Computed values

vdW-DF predicts that Zr3Hf5Si8 [Pmm2] (at 2 GPa) has a volume of 18.5 Å³/atom. PBE gives CoPdSi$_2$ [No. 4] a lattice constant a of 4.640 Å, a lattice constant b of 4.663 Å, a lattice constant c of 4.653 Å, a density of 7.310 g/cm³, a mean distance to the nearest neighbour of 2.400 Å and a β of the conventional cell of 91.85 °. HSE06@PBE gives BaCaZr2O6 [Amm2] a theoretical smallest direct gap of 5.647 eV. PBE+D4 gives gray selenium (Se) (+1.6% uniaxial strain along [11-20], other dimensions held) an energy relative to the unstrained cell of 0.594 meV/atom and a uniaxial stress, positive in tension of 0.543 GPa. PBE gives Y3Al4N7 [C2/m] a mean electron effective mass of 0.35 m_e. r²SCAN gives BiCl$_{12}$Cs$_4$Nb [No. 166] a volume of 33.3 Å³/atom. PBEsol predicts that TiSiC2 [R3m] (on the lattice of ZrSiC2) (remark: doubtful) has a mean electronic relative permittivity of 13.56 and a long-wavelength refractive index (mean over directions) of 3.683. PBE gives PbRh6Ge [P-6m2, hexagonal] ((0001) in-plane biaxial strain of -1.2%) a strain normal to the (0001) plane of 0.936 %. PBE gives C$_3$HfTa$_2$ [No. 12] (+3% uniaxial strain along [010], other dimensions held) a mean distance to the nearest neighbour of 2.255 Å, a shortest distance from Hf to its first shell of neighbours of 2.287 Å and a longest distance from Hf to its first shell of neighbours of 2.327 Å. PBE gives NbSiC2 [P63mc] a formation energy of 0.10 eV/atom. PBE gives cubic Na$_2$O$_4$W a lattice constant a of 9.251 Å, a density of 4.930 g/cm³ and a mean distance to the nearest neighbour of 1.980 Å. In experiments on it, a = 9.108 Å (spinel). MACE-MPA-0 (machine-learned potential) gives MoN [No. 194] (+2% biaxial strain in the (0001) plane, other dimensions held) an energy relative to the unstrained cell of 21.57 meV/atom and a mean in-plane stress, positive in tension of 16.38 GPa. MACE-MPA-0 (machine-learned potential) predicts that Al$_3$LuO$_6$ [No. 146] (remark: without LO-TO splitting) has a highest zone-center phonon frequency of 713 cm-1. r2SCAN+rVV10 predicts that AlB$_7$Sb$_8$ [No. 187] (remark: doubtful) has a density of states within about 0.4 eV of the Fermi level of 0.090 states/eV per atom. SCAN gives AlLa$_3$O$_6$ [No. 155] (remark: doubtful: it includes the strain energy of another functional's geometry) a formation energy of -3.60 eV/atom. HSE03 predicts that zinc-blende SiGe [F-43m] has a theoretical smallest direct gap of 1.992 eV.